First-principles data

Calculations on LiSrVO4 (P21, No. 4) with r2SCAN+rVV10 yield a total magnetic moment per atom of 0.00 Bohr magnetons per atom.